DFT results

Ba$_{4}$As$_{2}$Br (10$\bar{1}$10) surface (R$\bar{3}$m) | r²SCAN (remark: on (1 0 −1 10), N next to Ba, H to As and Ba) | barrier to splitting gaseous NH3 in r2SCAN 0.22 eV | barrier to splitting adsorbed NH3 in r2SCAN 0.87 eV | transition-state energy for splitting NH3 in r2SCAN 0.22 eV
Ca$_{2}$AgSi$_{2}$ (20$\bar{1}$) surface (C2/m) | r²SCAN (remark: on (20−1), N next to Ca, H to Ca and Si) | barrier to splitting gaseous NH3 in r2SCAN 0.06 eV | barrier to splitting adsorbed NH3 in r2SCAN 0.88 eV | transition-state energy for splitting NH3 in r2SCAN 0.06 eV | energy of NH3's fragments side by side in r2SCAN -0.81 eV
ordered Ca$_{2}$Ge$_{0.5}$Si$_{0.5}$ (101) surface (P4/mmm) | r²SCAN (remark: on (101), N next to Ca, H to Ca and Si) | barrier to splitting gaseous NH3 in r2SCAN 0.04 eV | barrier to splitting adsorbed NH3 in r2SCAN 0.80 eV | transition-state energy for splitting NH3 in r2SCAN 0.04 eV | energy of NH3's fragments side by side in r2SCAN -0.75 eV
Y$_{5}$SiTe$_{4}$ (310) surface (I4/m) | r²SCAN (remark: on (310), with the saddle 0.04 eV below the gas) | barrier to splitting gaseous NH3 in r2SCAN 0.00 eV